Calculated properties

Ga4Ag2Mg (space group Imm2) by DFT-r2SCAN → states at the Fermi level 0.36 per eV per atom